r2SCAN+rVV10 + transition-state theory with a kT/h prefactor run on Si dangling bond with two C back-bonds and one N back-bond near the nitridated SiO2/4H-SiC(11-20) interface, 0.6 Å into the 4H-SiC from interface 1, total charge 0, reaction: Si• + H2O → Si-OH + H (remark: one path at one site in one model; an end point may not be fully relaxed; more than one step, with one saddle converged; not checked against measurements) finished: log10(k_forward [s⁻¹]), ZPE included, at 125 °C = 4.8, log10(k_forward [s⁻¹]), ZPE included, at 400 °C = 8.3